Calculated properties

crystal & space group & method & result \\
\hline
orthorhombic CrVO4 & Cmcm & r2SCAN+U & rms displacement along one axis at 298 K (Cr) 0.062 Å; rms displacement along one axis at 298 K (V) 0.062 Å; rms displacement along one axis at 298 K (O) 0.080 Å \\
FeGa$_6$Ge$_6$Tb$_4$ & Im$\bar{3}$m & DFT-r2SCAN & rms displacement along one axis at 298 K (Tb) 0.093 Å; rms displacement along one axis at 298 K (Fe) 0.092 Å; rms displacement along one axis at 298 K (Ga) 0.100 Å; rms displacement along one axis at 298 K (Ge) 0.092 Å \\
Ag2GeTe3 & Cmc21 & r2SCAN+rVV10 & rms displacement along one axis at 298 K (Ag) 0.202 Å; rms displacement along one axis at 298 K (Ge) 0.125 Å; rms displacement along one axis at 298 K (Te) 0.151 Å \\
Te$_3$Y$_2$ & C2/m & r2SCAN+rVV10 & rms displacement along one axis at 298 K (Y) 0.103 Å; rms displacement along one axis at 298 K (Te) 0.104 Å \\
KHo(CO3)2 & C2/c & DFT-r2SCAN & rms displacement along one axis at 298 K (K) 0.132 Å; rms displacement along one axis at 298 K (Ho) 0.080 Å; rms displacement along one axis at 298 K (C) 0.096 Å; rms displacement along one axis at 298 K (O) 0.126 Å \\
HoCoSi2 & Cmcm & DFT-r2SCAN & rms displacement along one axis at 298 K (Ho) 0.072 Å; rms displacement along one axis at 298 K (Co) 0.076 Å; rms displacement along one axis at 298 K (Si) 0.079 Å \\
sodalite-type Al$_6$Ca$_4$O$_{12}$Te & - & DFT-r2SCAN & rms displacement along one axis at 298 K (Ca) 0.119 Å; rms displacement along one axis at 298 K (Al) 0.084 Å; rms displacement along one axis at 298 K (O) 0.116 Å; rms displacement along one axis at 298 K (Te) 0.138 Å \\
Dy$_{2}$Fe$_{2}$Si$_{2}$C & C2/m & DFT-r2SCAN & rms displacement along one axis at 298 K (Dy) 0.067 Å; rms displacement along one axis at 298 K (Fe) 0.064 Å; rms displacement along one axis at 298 K (Si) 0.071 Å; rms displacement along one axis at 298 K (C) 0.073 Å \\
scheelite-type CaF$_4$Zn & - & DFT-r2SCAN & rms displacement along one axis at 298 K (Ca) 0.097 Å; rms displacement along one axis at 298 K (Zn) 0.111 Å; rms displacement along one axis at 298 K (F) 0.131 Å \\
CCsNS & Pnma & r2SCAN+rVV10 & rms displacement along one axis at 298 K (Cs) 0.186 Å; rms displacement along one axis at 298 K (C) 0.175 Å; rms displacement along one axis at 298 K (N) 0.203 Å; rms displacement along one axis at 298 K (S) 0.203 Å \\
AgF$_{10}$PXe$_2$ & I4/mcm & r2SCAN+rVV10 & rms displacement along one axis at 298 K (Ag) 0.151 Å; rms displacement along one axis at 298 K (P) 0.128 Å; rms displacement along one axis at 298 K (Xe) 0.136 Å; rms displacement along one axis at 298 K (F) 0.184 Å \\
CuF$_5$Sc & C2/c & DFT-r2SCAN & rms displacement along one axis at 298 K (Cu) 0.089 Å; rms displacement along one axis at 298 K (Sc) 0.076 Å; rms displacement along one axis at 298 K (F) 0.122 Å \\
FKO$_6$Te$_3$ & R$\bar{3}$ & DFT-r2SCAN & rms displacement along one axis at 298 K (K) 0.152 Å; rms displacement along one axis at 298 K (Te) 0.109 Å; rms displacement along one axis at 298 K (O) 0.138 Å; rms displacement along one axis at 298 K (F) 0.156 Å \\
CaFe4O6 & Cmcm & r2SCAN+U & rms displacement along one axis at 298 K (Ca) 0.080 Å; rms displacement along one axis at 298 K (Fe) 0.071 Å; rms displacement along one axis at 298 K (O) 0.077 Å \\
Bi$_2$Sn$_2$Te$_5$ & P$\bar{3}$m1 & r2SCAN+rVV10 & rms displacement along one axis at 298 K (Bi) 0.119 Å; rms displacement along one axis at 298 K (Sn) 0.136 Å; rms displacement along one axis at 298 K (Te) 0.119 Å \\
CrO$_3$V & R3c & r2SCAN+U & rms displacement along one axis at 298 K (Cr) 0.054 Å; rms displacement along one axis at 298 K (V) 0.056 Å; rms displacement along one axis at 298 K (O) 0.065 Å \\
KCaUCl6 & P-31c & r2SCAN+U & rms displacement along one axis at 298 K (K) 0.188 Å; rms displacement along one axis at 298 K (Ca) 0.173 Å; rms displacement along one axis at 298 K (U) 0.169 Å; rms displacement along one axis at 298 K (Cl) 0.215 Å \\
Ni2ScSbO6 & R3 & r2SCAN+U & rms displacement along one axis at 298 K (Ni) 0.064 Å; rms displacement along one axis at 298 K (Sc) 0.062 Å; rms displacement along one axis at 298 K (Sb) 0.051 Å; rms displacement along one axis at 298 K (O) 0.070 Å \\
DyGa & Cmcm & DFT-r2SCAN & rms displacement along one axis at 298 K (Dy) 0.086 Å; rms displacement along one axis at 298 K (Ga) 0.088 Å \\
AsMgNa & P4/nmm & DFT-r2SCAN & rms displacement along one axis at 298 K (Na) 0.177 Å; rms displacement along one axis at 298 K (Mg) 0.104 Å; rms displacement along one axis at 298 K (As) 0.099 Å \\
La$_2$O$_6$Te & P2$_1$2$_1$2$_1$ & DFT-r2SCAN & rms displacement along one axis at 298 K (La) 0.072 Å; rms displacement along one axis at 298 K (Te) 0.063 Å; rms displacement along one axis at 298 K (O) 0.094 Å \\
H$_5$PtRb$_3$ & P4/mbm & DFT-r2SCAN & rms displacement along one axis at 298 K (Rb) 0.195 Å; rms displacement along one axis at 298 K (Pt) 0.144 Å; rms displacement along one axis at 298 K (H) 0.244 Å \\
Sr7Mn4O15 & P21/c & r2SCAN+U & rms displacement along one axis at 298 K (Sr) 0.083 Å; rms displacement along one axis at 298 K (Mn) 0.059 Å; rms displacement along one axis at 298 K (O) 0.088 Å \\
langasite-type Ga$_3$O$_{14}$Si$_2$Sr$_3$Ta & - & DFT-r2SCAN & rms displacement along one axis at 298 K (Sr) 0.087 Å; rms displacement along one axis at 298 K (Ga) 0.073 Å; rms displacement along one axis at 298 K (Ta) 0.068 Å; rms displacement along one axis at 298 K (Si) 0.072 Å; rms displacement along one axis at 298 K (O) 0.096 Å \\
AgCuF$_3$ & P$\bar{1}$ & DFT-r2SCAN & rms displacement along one axis at 298 K (Ag) 0.143 Å; rms displacement along one axis at 298 K (Cu) 0.102 Å; rms displacement along one axis at 298 K (F) 0.147 Å \\
BiO$_6$ScZn$_2$ & R3 & DFT-r2SCAN & rms displacement along one axis at 298 K (Bi) 0.060 Å; rms displacement along one axis at 298 K (Zn) 0.088 Å; rms displacement along one axis at 298 K (Sc) 0.069 Å; rms displacement along one axis at 298 K (O) 0.083 Å \\
AcPaS$_4$ & P4/mmm & r2SCAN+rVV10 & rms displacement along one axis at 298 K (Ac) 0.091 Å; rms displacement along one axis at 298 K (Pa) 0.082 Å; rms displacement along one axis at 298 K (S) 0.098 Å \\
PuH$_2$CP$_2$O$_6$ & C2/m & DFT-r2SCAN & rms displacement along one axis at 298 K (Pu) 0.073 Å; rms displacement along one axis at 298 K (H) 0.165 Å; rms displacement along one axis at 298 K (C) 0.092 Å; rms displacement along one axis at 298 K (P) 0.077 Å; rms displacement along one axis at 298 K (O) 0.100 Å \\
Fe$_2$Si$_2$Y & I4/mmm & DFT-r2SCAN & rms displacement along one axis at 298 K (Y) 0.068 Å; rms displacement along one axis at 298 K (Fe) 0.072 Å; rms displacement along one axis at 298 K (Si) 0.071 Å \\
cavoite (CaO$_7$V$_3$) & - & r2SCAN+U & rms displacement along one axis at 298 K (Ca) 0.088 Å; rms displacement along one axis at 298 K (V) 0.074 Å; rms displacement along one axis at 298 K (O) 0.100 Å \\
Ba$_3$Hf$_2$O$_7$ & I4/mmm & DFT-r2SCAN & rms displacement along one axis at 298 K (Ba) 0.082 Å; rms displacement along one axis at 298 K (Hf) 0.056 Å; rms displacement along one axis at 298 K (O) 0.096 Å \\
CuMg$_2$O$_8$V$_2$ & P2$_1$/c & DFT-r2SCAN & rms displacement along one axis at 298 K (Cu) 0.078 Å; rms displacement along one axis at 298 K (Mg) 0.077 Å; rms displacement along one axis at 298 K (V) 0.064 Å; rms displacement along one axis at 298 K (O) 0.083 Å \\